{"formula": "amorphous InGaZnO4 of low density (5.53 g/cm³)", "case": "O atom (neighbours Ga at 1.85 Å (which has 4 O), Zn at 1.92 Å (4 O), In at 2.14 Å (5 O), Zn at 2.42 Å (3 O); 2.54 Å from the defect) at an O vacancy (charge 0; the missing O was bonded to 1 Ga and 2 Zn; nearest metals Zn at 1.7 Å, Ga at 1.9 Å, Zn at 2.5 Å, Zn at 3.3 Å and Ga at 3.8 Å)", "xc": "HSE06 on r2SCAN geometries", "remark": "such values missed their lab check; a learned potential made the glass; it may ionize in a larger cell", "quadrupole coupling C_Q of ¹⁷O [MHz]": 4.08, "field-gradient asymmetry η": 0.59}